DFT results

Q: What does PBEsol give for monoclinic ordered RaMg$_{2}$Se$_{1.5}$S$_{1.5}$ (No. 5)?
A: The compression modulus is 52 GPa.

Q: What does GW (G0W0@r²SCAN) give for orthorhombic Al$_{3}$PAsSb (No. 21)?
A: The calculated band gap is 1.62 eV.